First-principles data

Compound & Space group & System & Functional & Remark & log10 of the equilibrium association constant K = [XY]/([X][Y]) in dilute solution at 100 °C (pair and free-solute concentrations per host atom) & log10 of the equilibrium association constant K = [XY]/([X][Y]) in dilute solution at 400 °C (pair and free-solute concentrations per host atom) \\
\hline
Mo & Im-3m & Ta-H pair (Ta on Mo's site and interstitial H), 108-site supercell & r2SCAN meta-GGA & not checked against measurements; only an order of magnitude, with no vibrational entropy & 1.7 & 1.5 \\